First-principles data

Q: What does r2SCAN give for neutral Pd on the Al site in tetragonal TiPd9Al2 [P4/mmm] (vs. pure elements, 48 atoms/cell)?
A: The E_f is 2.58 eV.

Task: estimate the PBEsol result for a neutral C monovacancy in tetragonal HfZr4C4 [I4/m] (vs. pure elements, 36 atoms/cell).
Answer: E_f 1.94 eV

Q: What does HSE06 give for a neutral Pb monovacancy in orthorhombic PbN2S2 [P2_12_12_1] (vs. pure elements, 40 atoms/cell) (remark: doubtful: it includes the strain energy of another functional's geometry)?
A: The E_f is 3.12 eV.

Q: What does MACE-MPA-0 (machine-learned potential) give for a neutral Cu monovacancy in monoclinic Sc2CuGa2 [C2/m] (vs. pure elements, 30 atoms/cell)?
A: The E_f is 1.16 eV.

Task: estimate the LDA result for a neutral native Ga interstitial in tetragonal Y3TiGa12 [P4/mmm] (vs. pure elements, 32 atoms/cell) (remark: doubtful: it includes the strain energy of another functional's geometry).
Answer: E_f 0.07 eV

Task: estimate the r2SCAN result for a neutral Ti monovacancy (next to 1 Pd, 4 Rh and 9 Ti) in tetragonal Ti4RhPd [P4/mmm] (vs. pure elements, 54 atoms/cell) (remark: doubtful).
Answer: E_f 3.50 eV

Q: What does r2SCAN give for a neutral native Ga interstitial in monoclinic In5GaAs3Sb3 [Cm] (vs. pure elements, 36 atoms/cell) (remark: doubtful)?
A: The E_f is 1.42 eV.

Q: What does r²SCAN+rVV10 give for a neutral Sb monovacancy in triclinic SbP [P-1] (supercell of 36 atoms, under phosphorus-rich conditions) (remark: doubtful: it includes the strain energy of another functional's geometry)?
A: The E_f is 0.72 eV.

Task: estimate the PBEsol result for a neutral Fe vacancy (next to 2 Co, 6 Ni and 4 Pt) in Fe2Co2PtNi3 [Pmm2] (32-atom cell, from the pure elements).
Answer: E_f 1.53 eV

Task: estimate the PBEsol result for a neutral Rb monovacancy in monoclinic ordered Rb0.5K1.5AuP [Pm] (vs. pure elements, 32 atoms/cell).
Answer: E_f 1.13 eV

Task: estimate the TM result for a neutral La monovacancy in tetragonal La2Pd4Zn3In [P-4m2] (vs. pure elements, 30 atoms/cell) (remark: doubtful: it includes the strain energy of another functional's geometry).
Answer: E_f 4.28 eV

Q: What does HSE06 give for a neutral native In interstitial in tetragonal SrInBi2 [P4/mmm] (vs. pure elements, 32 atoms/cell) (remark: doubtful: it includes the strain energy of another functional's geometry)?
A: The E_f is 0.41 eV.